Calculated properties

AM05 gives Sr2MgTe3 in P-3m1 (P3m1 order with 33% unlike pairs) (remark: doubtful: it includes the strain energy of another functional's geometry) an energy per atom referenced to the P-3m1-ordered phase with 33% unlike pairs of 0.027 meV per atom.